Computed values

Calculations on Y4MgIn3 (I4/mmm) with r2SCAN yield a spectral width of the hyperbolic regime of 0.00 eV and an avg. Im ε_inter for λ from 800 to 2500 nm of 25. With r²SCAN+U, we obtain for Co2In2O7 (I4_1/amd) a principal component of the electric field gradient at the cobalt site of 14.8 ×10²¹ V/m², an EFG asymmetry parameter η at the Co site of 0.62, a magnitude of e²qQ/h at the Co site of 150 MHz, a position of the highest-frequency peak in the cobalt NQR spectrum of 30.9 MHz, a principal component of the electric field gradient at the indium site of -12.3 ×10²¹ V/m² and an EFG asymmetry parameter η at the In site of 0.32. With r2SCAN, we obtain for Sc10Ge6C (P-31m) an electron occupation of the 3d subshell per scandium atom of 1.8, a mean energy of the filled scandium 3d states measured from the Fermi level of -1.93 eV, an electron occupation of the 4s subshell per germanium atom of 1.4, a mean energy of the filled germanium 4s states measured from the Fermi level of -8.60 eV, an electron occupation of the 4p subshell per germanium atom of 3.4 and a mean energy of the filled germanium 4p states measured from the Fermi level of -2.41 eV. Calculations on K4Y3ThS8 (R-3m) with r²SCAN+rVV10 yield an average Bader charge of K of 0.79 e, an average Bader charge of Y of 1.98 e, an average Bader charge of Th of 2.27 e and an average Bader charge of S of -1.42 e. With r2SCAN, we obtain for LiPb2OsO6 (I4/m) a Pb 6s PDOS at EF (states/eV/Pb atom) of 0.024, a Pb 6p PDOS at EF (states/eV/Pb atom) of 0.11, an Os 5d PDOS at EF (states/eV/Os atom) of 0.97 and an O 2p PDOS at EF (states/eV/O atom) of 0.14. With r²SCAN+rVV10, we obtain for ordered SnSe0.75S0.25 (Pmn2_1) a principal component of the electric field gradient at the sulfur site of -1.31 ×10²¹ V/m², an EFG asymmetry parameter η at the S site of 0.89, a magnitude of e²qQ/h at the S site of 2.20 MHz and a position of the highest-frequency peak in the sulfur NQR spectrum of 1.24 MHz. Calculations on MnZn5 (P4/mmm) with r2SCAN yield a magnetization of 0.48 T and a Fermi-level spin polarization of -33 %. Calculations on La3MnFeS7 (P63) with r²SCAN shifted to the HSE06 gap yield a computed onset energy in excess of the band gap Eg of 0.04 eV, a lowest photon energy with direct absorption coefficient α_dir ≥ 10 μm⁻¹ of 2.75 eV, an optical absorption coefficient for vertical transitions at a wavelength of 589 nm of 0.00 per μm and a photovoltaic efficiency limit of a 0.5 μm film from direct optical transitions of 14.7 %.